Simulation summary

compound	space group	case	functional	remark	result
ordered Sr0.5Ca0.5Ti2O5	P1	-1% biaxial strain in the (100) plane	r²SCAN	doubtful	mean electron mass 1.24 m_e
ScBr2I	C2/m	-2.4% biaxial strain in the (001) plane	r²SCAN+D3(BJ)	-	volume 32 Å³/atom
PtZn2Ga	P63/mmc	-	mTASK	-	computed band gap 0.0 eV
CsCl-type ruthenium monosilicide	Pm-3m	-	PBEsol	-	volume 12 Å³/atom
YRu3AlSn	P63/mmc	+1.2% biaxial strain in the (0001) plane	r²SCAN+D3(BJ)-ATM	-	volume 18 Å³/atom
Cs2KVBr6	Fm-3m	on the lattice of Cs2KVCl6	r²SCAN	-	mean distance to the nearest neighbour 2.780 Å; mean distance from the Br site to its first shell of neighbours 2.477 Å
CsInBiH	P3m1	-	r²SCAN+rVV10	-	shear modulus (Hill average) 13.06 GPa; Young's modulus (Hill average) 32.81 GPa; elastic constant C11 53.79 GPa; elastic constant C12 17.42 GPa; elastic constant C13 13.07 GPa
TaRhCu4	F-43m	-	PBEsol	-	density of states within about 0.2 eV of the Fermi level 0.315 states/eV per atom
Ir4Co4Si3Ge	Pm	-	PBEsol	-	energy of formation -0.4 eV/atom
BaSrCaFeSe6	P42/mmc	-	PBEsol	-	net moment 0.3 μB/atom
oxygen	P42/mnm	at 4 GPa	rev-vdW-DF2	-	volume 13 Å³/atom
Pu	Fddd	+1.2% biaxial strain in the (010) plane	PBEsol	without LO-TO splitting	top optical phonon 196 cm-1
Ge5C3	P-43m	-	SCAN	-	volume 14 Å³/atom
BaPtP6	C2/m	-	vdW-DF	-	hole mass (harmonic mean over directions) 0.309 m_e; shear modulus (Hill average) 25.67 GPa; Young's modulus (Hill average) 65.01 GPa; Poisson's ratio (Hill average) 0.267; longitudinal speed of sound in a polycrystal 4.260 km/s
BaLuMn2O6	P4/mmm	-	OFR2	-	volume 11 Å³/atom
InB2NAs2	P3m1	-	PBEsol	-	computed band gap 0.0 eV